Calculated properties

Q: What does HSE06-D3(BJ)//r²SCAN+rVV10 give for the reaction O-H* + Ru(C6H6)(chd) → O-Ru(C6H6)(chd·H)* (Ru(C6H6)(chd) = (benzene)(1,3-cyclohexadiene)ruthenium) on methylated amorphous SiO2 with 2.8 Si-CH3/nm² and 1.4 OH/nm² (model of SiOCH) (A = 1.45 nm² per cell) (remark: not checked against measurements; one patch of a glass that a learned potential made; the slab may have a lower form)?
A: The ΔE, separated reactants → adsorbed products is -0.70 eV.

Task: estimate the rev-vdW-DF2 result for the reaction MoCl2* → MoCl* + Cl* on Mo(321) (remark: this method puts whole depositions too far uphill).
Answer: reaction energy E_rxn, non-interacting separate adsorbates -0.35 eV

Q: What does optB88-vdW//rev-vdW-DF2 give for decomposition of adsorbed Ru(PF2)2(PF3)2 to adsorbed Ru(PF2)(PF3)2 and adsorbed PF2 on the Ru(0001) surface (remark: this method puts whole depositions too far uphill)?
A: The reaction energy E_rxn, non-interacting separate adsorbates is 0.15 eV.

Task: estimate the optB88-vdW//rev-vdW-DF2 result for decomposition of adsorbed SiH(CH3)2 to adsorbed SiHCH3 and adsorbed CH3 on the Cu(111) surface (remark: not checked against measurements).
Answer: reaction energy E_rxn, non-interacting separate adsorbates 0.99 eV